Simulation summary

- Sr2CaWO6 [I4/m]: r2SCAN meta-GGA energy of formation -3.04 eV per atom
- Ba3 Cd1 Ga1 [Cmcm]: r2SCAN+rVV10 volume 40.4 Å³ per atom
- F4 Hg3 Se1 [Cc]: AMSET without the carriers' screening of phonons (r2SCAN's bands fitted to HSE06's, with spin-orbit coupling) share of polar phonons in the pure crystal's scattering of electrons at 900 K 97 %, ratio of the best axis's peak power factor with electrons at 900 K by AMSET to the worst axis's at that doping 1.2, peak power factor with electrons at 900 K by AMSET along the best axis 2.7 μW/(cm K²), conductivity with 10¹⁹ electrons per cm³ at 900 K by AMSET 11 S/cm, mobility with 10¹⁹ electrons per cm³ at 900 K by AMSET 7 cm²/(V s)
- Ho4Cd [I4/mmm]: r2SCAN meta-GGA ratio of the second-greatest to the greatest of the three principal plasma energies 1, share of sunlight that a flat surface absorbs 40 %, plasmonic quality −ε1/ε2 at 1064 nm 0.31, reflectance at 1064 nm 66 %, contrast of the reflectance between polarisations at 1064 nm 3 points